| formula | symmetry | theory | result |
|---|---|---|---|
| TiOsGa2 | F-43m | BEEF-vdW | volume 15 Å³/atom |
| ScZrPd4Ga2 | P-6m2 | DFT-LDA | computed band gap 0.0 eV |
| Ti6Ga2BC | Fm-3m | GGA-PBEsol | volume 14 Å³/atom |
| Fr2AsOF5 | I4mm | GGA-PBEsol | electron effective mass 0.70 m_e |